Simulation summary

| Crystal | Space group | System | Method | Calculated band gap [eV] |
|---|---|---|---|---|
| (110) Cs2 F6 Ge1 surface | Fm-3m | 13.0 Å film | MS2 | 6.3 |
| Cd2 Cl6 Mg1 | P-31m | ultrathin sheet, 3 layers | HSE06@PBE | 5.2 |